DFT results

Crystal	Symmetry	Case	Method	Wave-like tunneling fraction of the lattice thermal conductivity at room temperature from the Boltzmann transport equation in r2SCAN with the mass of one element altered [%]	Four-phonon contribution to the total scattering rate of heat-carrying phonons at room temperature with one element's mass modified (BTE, r2SCAN) [%]	Mean free path Λ$_{50}$ at which the normalized cumulative κ$_{lat}$ reaches 0.5 (r²SCAN BTE, one element's mass modified, T = 300 K) [nm]	Lattice thermal conductivity along the a axis at room temperature from the Boltzmann transport equation in r2SCAN with the atomic mass of one element changed [W m-1 K-1]	b-direction κ$_{ph}$ at room temperature from the Peierls–Boltzmann equation at the r²SCAN level, with one element assigned a different atomic mass [W m-1 K-1]	Phonon thermal conductivity in the c direction at room temperature from the BTE with r2SCAN force constants and one element assigned a different mass [W m-1 K-1]
CdGaSbTe	R3m	temperature: 300, mass of: Cd, mass: 200.6	Boltzmann equation in r2SCAN+rVV10, with Cd's mass set to 200.6	0.81	19.6	53.0	6.42	6.42	4.76